Simulation summary

LuBi2O4Br [P4/mmm] was studied in r²SCAN+rVV10, where its energy of formation equals -2.2 eV per atom.